Calculated properties

LiICl4 in P-1, No. 2 | r²SCAN, of the electrons alone | birefringence Δn: 0.657 | index of refraction: 2.034
Be3B in Pm-3n, No. 223 | the learned potential PET-MAD, at its own relaxed structure and not DFT's | volume after relaxation with a machine learning potential: 6.89 Å³/atom | formation energy ΔE_f with structures relaxed and evaluated by a machine-learned interatomic potential: 0.149 eV per atom | MLIP energy above competing phases (MLIP-relaxed structures): 179 meV atom⁻¹
K2PtI6 in Fm-3m | r2SCAN | ρ: 4.80 g/cm³ | energy relative to the most stable decomposition products: 15 meV atom⁻¹ | cohesive energy (E_coh): 2.53 eV per atom; vs measured: density = 4.963 g/cm³ (298 K)
Tl2Ba2Si2O7 in R-3m, No. 166 | r2SCAN | electron density-of-states effective mass: 3.65 m0 | lightest principal electron mass: 0.82 m0 | largest principal value of the conduction-band effective mass tensor: 19.89 m0 | energy separation to the next conduction band at the CBM: 1.83 eV | valence-band DOS effective mass: 4.65 m0 | hole effective mass in the lightest direction: 0.79 m0